Simulation summary

Rb2AsOF5 [I4mm, No. 107] by SevenNet-l3i5 (machine-learned potential) => ΔE_f -2.38 eV/atom
Mg3CdZn2Te3S3 [Pm] by TM (remark: doubtful: it includes the strain energy of another functional's geometry) => ΔE_f -0.78 eV/atom